CH3CH(ads) → CH3(ads) + CH(ads) on γ-TiAl(110) with Al termination | harmonic transition-state theory on rev-vdW-DF2 (remark: this method missed its lab check on barriers) | log10 kf(200 °C) in s⁻¹ -0.9 | log10 kf(300 °C) in s⁻¹ 1.6 | log10 kf(400 °C) in s⁻¹ 3.4 | log10 kb (s⁻¹ per site, unit coverages) at 300 °C -0.5